DFT results

| Crystal | Space group | System | Theory | Remark | Result |
|---|---|---|---|---|---|
| Ba2N | R-3m | +6.75% shear strain between [11-20] and [0001] | r2SCAN meta-GGA | - | DOS near EF (about ±0.2 eV) 0.568 states/eV per atom; average band velocity magnitude at EF 2.971 10⁵ m/s; direction-averaged ωp 2.180 eV; direction-averaged ρλ 33.95 10⁻¹⁶ Ω m² |
| YCd | Pm-3m | - | WC | - | DOS near EF (about ±0.2 eV) 1.151 states/eV per atom; average band velocity magnitude at EF 3.027 10⁵ m/s |
| hcp potassium metal | - | - | DFT (PBE) | - | DOS near EF (about ±0.2 eV) 0.746 states/eV per atom; average band velocity magnitude at EF 7.901 10⁵ m/s |
| NiAgCu2 | I4/mmm | - | optB88-vdW | doubtful | DOS near EF (about ±0.2 eV) 0.444 states/eV per atom |
| Sc3AgN | Pm-3m | - | DFT (PBEsol) | - | DOS near EF (about ±0.2 eV) 1.452 states/eV per atom; polycrystalline shear modulus in the Voigt-Reuss-Hill approximation 42.31 GPa; Young's modulus (Voigt–Reuss–Hill average) 113.0 GPa; C11 153.6 GPa; C12 95.14 GPa; C44 54.22 GPa |
| TaGeSi | P4/nmm, #129 | - | DFT (PBE) | - | DOS near EF (about ±0.2 eV) 0.271 states/eV per atom |
| TaMo intermetallic | Cmmm, #65 | lattice fixed to that of WMo | DFT (PBEsol) | - | DOS near EF (about ±0.2 eV) 0.586 states/eV per atom; average band velocity magnitude at EF 7.690 10⁵ m/s; direction-averaged ωp 8.452 eV; direction-averaged ρλ 6.274 10⁻¹⁶ Ω m² |
| B2 RhAl | Pm-3m | at 3 GPa | r2SCAN meta-GGA | - | DOS near EF (about ±0.2 eV) 0.240 states/eV per atom; average band velocity magnitude at EF 5.583 10⁵ m/s |